DFT results

compound; space group; system; functional; result
AuMg₃; P6₃/mmc; -; DFT (r2SCAN); "C_abs/V of a small sphere in water (400–700 nm) 13 μm²/μm³; C_abs/V of a small sphere in water (700–1350 nm) 4.9 μm²/μm³"
GaRhZr₆; R3̄; -; DFT (r2SCAN); "colour parameter L* 85; CIELAB a* 0.00; b* value 7; metric chroma C*ab 7"
Y2Au2Sn; P4/mbm; 119Sn Mössbauer spectrum; DFT (r2SCAN); "isomer shift at Sn nuclei (CaSnO₃ or SnO₂ standard) 1.97 mm/s; quadrupole splitting (QS) at the Sn site -0.25 mm/s; electric field gradient Vzz at Sn 3.07 ×10²¹ V/m²; η of the EFG at Sn 0.00"
Zn₂MnP₂O₈; P2₁/c; -; r2SCAN+U; "electron effective mass me* at 11° from a 0.46 m_e; me* along b 0.47 m_e; me* (11° from c*) 0.50 m_e"
Rb3K4AgCl8; C2/m; -; hybrid DFT (HSE06); calculated band gap Eg 4.8 eV
EuY2TaO7; Cmcm; -; DFT (r2SCAN); "electric field gradient Vzz at Y -8.74 ×10²¹ V/m²; η of the EFG at Y 0.90; electric field gradient Vzz at Ta 31.5 ×10²¹ V/m²; η of the EFG at Ta 0.31; Ta NQCC (absolute value) 2413 MHz; highest nuclear quadrupole resonance frequency of tantalum 512 MHz"
PdCuSe; C2/m; -; DFT (r2SCAN); "C_abs/V of a small sphere in water (400–700 nm) 18 μm²/μm³; C_abs/V of a small sphere in water (700–1350 nm) 8.5 μm²/μm³"
Cu₄PtLa; F4̄3m; -; DFT (r2SCAN); "reflectance dip wavelength 560 nm; reflectance R(λ_dip) 41 %"